| Crystal | System | Theory | Remark | Result |
|---|---|---|---|---|
| a-SiO2 slab with 4.1 surface OH per nm² | reaction RuCpEt(CO)2 → Ru(C5H5)Et(CO)* + CO (RuCpEt(CO)2 = dicarbonyl(cyclopentadienyl)(ethyl)ruthenium) at a full inhibitor layer of acetic acid (bound by AcOH + OH* → C2H3O2* + H2O; 3.4 per nm²), 1.45 nm² surface unit cell | HSE06-D3(BJ)//r2SCAN+rVV10 | not checked against measurements; an unconfirmed saddle; one patch of a glass that a learned potential made; the slab has a lower form | transition-state energy referenced to the reactants at infinite separation 1.61 eV; E_a from the adsorbed state 2.36 eV; TS energy on the inhibited surface relative to that on the uninhibited surface, each at its best site 0.31 eV |
| bare Cu(111) | reaction [C4H9S]* + Ta(NtBu)(NMe2)3 → NMe2* + [C4H9S]Ta(NtBu)(NMe2)2 (Ta(NtBu)(NMe2)3 = (tert-butylimido)tris(dimethylamido)tantalum) at a full inhibitor layer of butanethiol (bound by BuSH → C4H9S* + ½ H2; 6.1 per nm²), 1.48 nm² cell | r2SCAN+rVV10 | not checked against measurements; a surface atom is drawn up, over an unknown barrier; an inhibitor lifts off the surface, over an unknown barrier; from a constrained structure, not a true saddle | transition-state energy referenced to the reactants at infinite separation 3.00 eV; E_a from the adsorbed state 3.56 eV |
| bare a-HfO2 | reaction Ru(tmm)(CO)3 → Ru(tmm)(CO)2* + CO (Ru(tmm)(CO)3 = tricarbonyl(trimethylenemethane)ruthenium) at a full inhibitor layer of aniline (bound by aniline → C6H6N* + H*; 1.7 per nm²), less one molecule per cell,, 1.19 nm² surface unit cell | rev-vdW-DF2//r2SCAN+rVV10 | not checked against measurements; one patch of a glass that a learned potential made; the reference layer relaxed to a lower form | transition-state energy referenced to the reactants at infinite separation 0.61 eV; E_a from the adsorbed state 1.46 eV; TS energy on the inhibited surface relative to that on the uninhibited surface, each at its best site 0.18 eV; ΔE, separated reactants → adsorbed products 0.22 eV; overall energy change of reaction from isolated reactants to isolated products 0.62 eV |
| amorphous TiO2 with 4.1 OH per nm² | reaction Mo(C6H6)2 → Mo(C6H6)* + C6H6, 1.46 nm² cell | r2SCAN+rVV10 | this method missed its lab check on barriers; a lower path may exist; a spin crossing wasn't calculated; a structure isn't fully relaxed; one patch of a glass that a learned potential made; the saddle covers only part of the step; the saddle may be that of another motion | transition-state energy referenced to the reactants at infinite separation -0.26 eV |
| clean TiN(100) surface | reaction Ru(chd)(CO)3 → C9H7O3Ru* + H* (by C-H scission, on the surface's metal atoms; Ru(chd)(CO)3 = tricarbonyl(1,3-cyclohexadiene)ruthenium) at a full inhibitor layer of aniline (bound by aniline → C6H6N* + ½ H2; 4.5 per nm²), less one molecule per cell,, 1.78 nm² surface unit cell | r2SCAN+rVV10 | not checked against measurements; from a constrained structure, not a true saddle | transition-state energy referenced to the reactants at infinite separation 1.83 eV; E_a from the adsorbed state 2.43 eV; TS energy on the inhibited surface relative to that on the uninhibited surface, each at its best site 2.18 eV |
| (0001)-oriented hexagonal La2O3 with a hydroxyl-terminated surface carrying 10.0 OH sites per nm² | reaction O-H* + HfCl4 → O-HfCl3* + HCl at a full inhibitor layer of aniline (bound by aniline + OH* → C6H6N* + H2O; 3.3 per nm²), 1.20 nm² surface unit cell | rev-vdW-DF2//r2SCAN+rVV10 | not checked against measurements; from a constrained structure, not a true saddle; the slab has a lower form; the surface has many forms, and lower ones may exist | transition-state energy referenced to the reactants at infinite separation 0.71 eV; E_a from the adsorbed state 1.24 eV; TS energy on the inhibited surface relative to that on the uninhibited surface, each at its best site 2.80 eV |
| amorphous MoO3 with 4.1 OH per nm² (a model of molybdenum's native oxide) | reaction O-[C3H9Si]* + MoCl5 → O-MoCl4* + [C3H9Si]Cl at a full inhibitor layer of (dimethylamino)trimethylsilane (bound by SiMe3(NMe2) + H* → SiC3H9* + C2H7N; 2.7 per nm²), less one molecule per cell,, 1.46 nm² cell | optB88-vdW//r2SCAN+rVV10 | not checked against measurements; may be too low, as electrons probably enter the slab's coarsely sampled conduction band; one patch of a glass that a learned potential made | transition-state energy referenced to the reactants at infinite separation 1.55 eV; E_a from the adsorbed state 2.91 eV |
| bare W(110) | reaction [C6H5N]H* + AlEt3 → [C6H5N]AlEt2* + C2H6 (AlEt3 = triethylaluminium) at a full inhibitor layer of aniline (bound by aniline → C6H6N* + ½ H2; 2.7 per nm²), 1.48 nm² cell | optB88-vdW//r2SCAN+rVV10 | not checked against measurements | transition-state energy referenced to the reactants at infinite separation -0.22 eV; E_a from the adsorbed state 1.15 eV; ΔE, separated reactants → adsorbed products -1.78 eV; overall energy change of reaction from isolated reactants to isolated products -1.33 eV |